Computed values

Fr5O6At in C2/m by r2SCAN+rVV10 shifted to the HSE06 gap → n(0) 1.92, high-frequency dielectric constant 3.67, 589 nm refractive index 1.99, double refraction at long wavelengths 0.031, birefringence Δn at 589 nm 0.039, threshold energy for direct absorption of 1 per micrometer 2.86 eV
TlNpVCl6 in P-31c by r2SCAN+U+rVV10 shifted to the HSE06 gap → n(0) 1.78, high-frequency dielectric constant 3.16, 589 nm refractive index 1.81, double refraction at long wavelengths 0.041, birefringence Δn at 589 nm 0.048, Abbe number 35
OsFr5O6 in C2/m by r2SCAN shifted to the HSE06 gap → n(0) 2.39, high-frequency dielectric constant 5.71, 589 nm refractive index 1.98, double refraction at long wavelengths 0.196, birefringence Δn at 589 nm 0.313, threshold energy for direct absorption of 1 per micrometer 1.33 eV
Ca6Ge2O in P21/c by r2SCAN shifted to the HSE06 gap → n(0) 3.46, high-frequency dielectric constant 11.9, 589 nm refractive index 3.86, double refraction at long wavelengths 0.104, birefringence Δn at 589 nm 0.070, threshold energy for direct absorption of 1 per micrometer 1.26 eV
AgNO2 in C2 by r2SCAN+rVV10 shifted to the HSE06 gap → n(0) 1.99, high-frequency dielectric constant 3.96, 589 nm refractive index 2.07, double refraction at long wavelengths 0.470, birefringence Δn at 589 nm 0.548, Abbe number 15
MnMgTl2O6 in R3 by r2SCAN shifted to the HSE06 gap → n(0) 2.46, high-frequency dielectric constant 6.05, 589 nm refractive index 2.65, double refraction at long wavelengths 0.169, birefringence Δn at 589 nm 0.190, threshold energy for direct absorption of 1 per micrometer 2.74 eV
IrGdCl6 in C2 by r2SCAN+rVV10 shifted to the HSE06 gap → n(0) 1.96, high-frequency dielectric constant 3.86, 589 nm refractive index 2.01, double refraction at long wavelengths 0.049, birefringence Δn at 589 nm 0.058, Abbe number 26
RbNaSiS3 in P-1 by r2SCAN+rVV10 shifted to the HSE06 gap → n(0) 1.93, high-frequency dielectric constant 3.74, 589 nm refractive index 1.99, double refraction at long wavelengths 0.099, birefringence Δn at 589 nm 0.113, Abbe number 25
AgTeO4 in Cccm by r2SCAN shifted to the HSE06 gap → n(0) 2.63, high-frequency dielectric constant 6.92, 589 nm refractive index 2.06, double refraction at long wavelengths 0.961, birefringence Δn at 589 nm 0.615, threshold energy for direct absorption of 1 per micrometer 1.75 eV
C5HN7 in P21/c by r2SCAN+rVV10 shifted to the HSE06 gap → n(0) 1.86, high-frequency dielectric constant 3.47, 589 nm refractive index 1.94, double refraction at long wavelengths 0.521, birefringence Δn at 589 nm 0.602, Abbe number 14
Au3Na2RbAs2 in R-3m by r2SCAN shifted to the HSE06 gap + SOC → n(0) 4.14, high-frequency dielectric constant 17.1, 589 nm refractive index 3.19, double refraction at long wavelengths 1.406, birefringence Δn at 589 nm 1.331, threshold energy for direct absorption of 1 per micrometer 0.36 eV
C13H9BrO in P-1 by r2SCAN+rVV10 shifted to the HSE06 gap → n(0) 1.85, high-frequency dielectric constant 3.41, 589 nm refractive index 1.91, double refraction at long wavelengths 0.445, birefringence Δn at 589 nm 0.516, Abbe number 18